{"compound": "aqueous ligand exchange reaction [SnF4(OH)2]²⁻ + HF → [SnF5(OH)]²⁻ + H2O", "method": "PBE0-D3(BJ)/SMD//B3LYP-D4 with 12 explicit outer waters", "remark": "not checked against measurements, and ωB97M-V/SMD's mean absolute error on binding constants is 1.8 log units", "log10 of the equilibrium constant at 25 °C": 4.6}
{"compound": "complexation of aqueous [MoOF2(OH)(H2O)2] by HF to form [MoOF3(H2O)2] with loss of H2O", "method": "ωB97M-V/SMD//B3LYP-D4 with 12 explicit outer waters", "remark": "not checked against measurements, and ωB97M-V/SMD's mean absolute error on binding constants is 1.8 log units", "log10 of the equilibrium constant at 25 °C": 3.9, "standard Gibbs energy of reaction at 25 °C [kJ/mol]": -22.2}
{"compound": "aqueous equilibrium [MoO3(OH)]⁻ + C9H7NO ⇌ [MoO3(C9H6NO)(H2O)]⁻", "system": "ligand, in any protonation state: 8-hydroxyquinolinate", "method": "r2SCAN-D4/SMD//B3LYP-D4 with no outer waters", "remark": "not checked against measurements, and ωB97M-V/SMD's mean absolute error on binding constants is 8.1 log units", "log10 of the equilibrium constant at 25 °C": 0.1}
{"compound": "the aqueous equilibrium [MoO2(OH)2(H2O)] + H2O2 ⇌ [MoO2(O2)(H2O)2] + H2O", "system": "ligand, in any protonation state: peroxide", "method": "LC-ωPBE-D3(BJ)/SMD//B3LYP-D4 with no outer waters", "remark": "not checked against measurements, and ωB97M-V/SMD's mean absolute error on binding constants is 8.1 log units", "log10 of the equilibrium constant at 25 °C": 0.0}